First-principles data

[optB88-vdW] Nb2GaC MAX phase (P63/mmc), Au substituting for Nb, 25% Au: DOS near E_F (about ±0.4 eV) = 0.460 states/eV per atom
[hybrid DFT (HSE06)] AgPd2Sr2 (100) surface (P4/mbm), 18.5 Å thick layer (remark: doubtful: it includes the strain energy of another functional's geometry): surface energy γ = 0.68 J m-2
[DFT-PBEsol] Al2AgAu2Sr (11-20) surface (P-3m1), 8.8 Å thick layer: surface energy γ = 1.04 J m-2
[DFT-PBEsol] RbCsBr2F2 (100) surface (I4mm), 8.3 Å thick layer: calculated bandgap = 1.60 eV